Computed values

process ZrI(g) + e⁻ → Zr(g) + I⁺(g) + 2e⁻ by PBE0-D3(BJ)//ωB97X-D3(BJ) (remark: not checked against measurements; includes a large, rough spin-orbit shift; a ground state's spin is unsure; an atom's spin-orbit lowering may be too small) -> thermochemical threshold at 0 K 13.99 eV
Te on S's site in free-standing monolayer 1T-PtS2 by HSE06 -> charge state with the lowest formation energy at midgap EF 0.00 e, unique stable charge state 0.00 e
Si3Ge (P-4m2) with Al on 3.12% of the Ge sites (3.8×10²⁰ cm⁻³), ordered alloy, periodic array of neutral dopants, at the undoped r2SCAN lattice, no spin-orbit coupling by LAK on r2SCAN geometries (remark: the same calculation in HSE06 missed its lab check) -> optical effective mass of the valence-band holes 0.353 m_e, unscreened Drude plasma energy 1.21 eV
amorphous indium zinc oxide (1:3 In:Zn) with one O replaced by N, relative to half a molecule each of N2 and O2, electron chemical potential at the CBM, O site with original nearest neighbours Zn at 1.99, 2.02 Å and In at 2.13, 2.30 Å by r2SCAN (remark: a learned potential made the glass; not checked against measurements, and a related check on crystals missed; a single hole may be bound too weakly; one site in one model) -> E_form, charge state 0 4.69 eV
the gas-phase protolysis SiHCl3 + N2H4 → SiCl3NHNH2 + H2 by transition-state theory with Eckart tunneling on r2SCAN-D4//ωB97X-D3(BJ) (remark: the same calculation in ωB97M-V missed its lab check on rates) -> common logarithm of the high-pressure limiting rate coefficient in cm³ molecule⁻¹ s⁻¹ at 100 °C -30.0, common logarithm of the high-pressure limiting rate coefficient in cm³ molecule⁻¹ s⁻¹ at 200 °C -26.8, common logarithm of the high-pressure limiting rate coefficient in cm³ molecule⁻¹ s⁻¹ at 300 °C -24.7, common logarithm of the high-pressure limiting rate coefficient in cm³ molecule⁻¹ s⁻¹ at 400 °C -23.1
β-Si3N4(0001) slab carrying 6.0 OH and 6.0 NH surface groups per nm², reaction Mo(CO)6 → Mo(CO)5* + CO, 1.50 nm² supercell by rev-vdW-DF2//r2SCAN+rVV10 (remark: not checked against measurements; the slab has a lower form) -> reaction energy with the products still adsorbed, referenced to the separated reactants 0.65 eV, E(separated products) − E(separated reactants) 0.70 eV, ΔE_des (gaseous product) 0.06 eV
purple plague (AuAl2) by RPBE + Boltzmann transport (remark: the same calculation in r2SCAN missed its lab check) -> phonon-limited electron mean free path at 295 K, calculated as ρλ divided by the phonon-limited resistivity 16.1 nm, current-weighted electron MFP at 295 K 17.3 nm
4H-silicon carbide, chromium-for-silicon substitution, 4H polytype, charge 0, spin 1, on the quasi-cubic site of Si, about C3v symmetry, nucleus: C with 4 Si at 1.89 to 1.90 Å, 3.11 Å from the atom with the most spin by HSE06 -> ¹³C Fermi contact term a -0.55 MHz, b(¹³C) (where A∥ = a + 2b) 0.90 MHz, site spin magnetisation (Voronoi-cell integration) -0.006 electrons, site-projected net spin of p character (PAW sphere) -0.004 electrons
densified form of amorphous SiO2, one H2O molecule, most stable site in a single supercell, center 2.06 Å from the nearest unperturbed host atom, shortest guest–host distance d(H–O) = 1.47 Å by rev-vdW-DF2 on r2SCAN+rVV10 geometries (remark: not checked against measurements; the glass is a bond-switching model) -> incorporation energy E_inc (free-gas reference, negative means bound) -0.31 eV
SrTiO3 (perovskite, 8 f.u. cell, 1 Si in place of Ti), R-3, cell relaxed at zero pressure, pseudocubic frame with a ≤ b ≤ c by PBEsol (remark: not checked against measurements) -> cell length a 3.861 Å, unit-cell dimension b 3.861 Å, length of lattice vector c 3.861 Å, V per formula unit 57.57 Å^3, mean octahedron–anion–octahedron bond angle 173.1 °, largest cell-angle deviation Δθ_max from 90° 0.1 °
hydroxylated m-HfO2(-111) slab with 2.3 singly coordinated and 2.3 bridge-bonded OH groups per nm² of surface, N atom (bonded to 2 H and C, and to Hf of the surface) of intact adsorbed (3-aminopropyl)triethoxysilane, θ = 0.76 nm⁻² by PBEsol ΔSCF on r2SCAN+rVV10 geometries (remark: not checked against measurements; partly dissociated, with a bond stretched by over 18%; a bond of the surface opens) -> core-level N 1s binding-energy shift (relative to N bonded to 2 H and C in gaseous APTES) 0.33 eV
amorphous Ga-Zn oxide (Ga:Zn = 5:1), O atom (bonded to 2 Ga and 1 Zn; 3.90 Å from the defect) at an O vacancy holding one H (charge +1; as H on metal; the missing O was bonded to 3 Ga; nearest metals Ga at 1.8 Å, Ga at 2.2 Å, Ga at 2.4 Å, Ga at 3.3 Å and Ga at 3.5 Å) by r2SCAN (remark: such values missed their lab check; a learned potential made the glass; the sign means little, as η is near 1) -> ¹⁷O C_Q -5.03 MHz, ηQ 0.90